Computed values

TASK run on SrTa₂S₅O in Cm, +1% uniaxial strain along [001] finished: computed smallest direct gap = 2.002 eV
BEEF-vdW run on La4CuGa in P4/mmm finished: density of states within about 0.2 eV of the Fermi level = 1.442 states/eV per atom